Calculations on a free-standing (110) film of 8 cation layers cut from tetragonal (P42/nmc) ZrO2 (indexed on a 3.6 × 3.6 × 5.2 Å cell, with 2 × (O replaced by 2 F) on each face per 26 Å² cell) with one-shot HSE06 on r²SCAN+rVV10 orbitals and geometries (remark: not checked against measurements) yield an energy of the crystal that it was cut from relative to the bulk monoclinic (P21/c) phase of 96.6 meV per cation.
With PBEsol on r²SCAN+rVV10 geometries, we obtain for a free-standing (111) film of 3 cation layers cut from rhombohedral (R3) HfO2 (indexed on a 5.1 × 5.1 × 5.1 Å cell, bare, faces named by its polarization as cut) (remark: not checked against measurements) an energy of the crystal that it was cut from relative to the bulk monoclinic (P21/c) phase of 192.5 meV per cation.
Calculations on a slab model of the orthorhombic Pca21 Hf0.5Zr0.5O2 (101) surface (free-standing, 8 cation layers) (P ∥ c, alternating Hf/Zr planes, 5 H2O(ads)/37 Å² on each face) with one-shot HSE06 on r²SCAN+rVV10 orbitals and geometries (remark: not checked against measurements) yield an energy of the crystal that it was cut from relative to the bulk monoclinic (P21/c) phase of 66.1 meV per cation.